Calculated properties

| formula | case | theory | remark | average bond length d_avg in cation layer 1 from the surface (mean of both sides of the slab) [Å] | average bond length d_avg in cation layer 2 from the surface (mean of both sides of the slab) [Å] | average bond length d_avg in cation layer 3 from the surface (mean of both sides of the slab) [Å] | average bond length d_avg in cation layer 4 from the surface (mean of both sides of the slab) [Å] | average bond length d_avg in cation layer 5 from the surface (mean of both sides of the slab) [Å] |
|---|---|---|---|---|---|---|---|---|
| substrate-free TiO2 film (tetragonal rutile, P42/mnm) with (001) orientation and 10 layers of cations | 2×2 cell, with 4 × (O replaced by NH) on each face per 84 Å² cell | r2SCAN+rVV10 | not checked against measurements | 1.857 | 1.910 | 1.957 | 1.937 | 1.947 |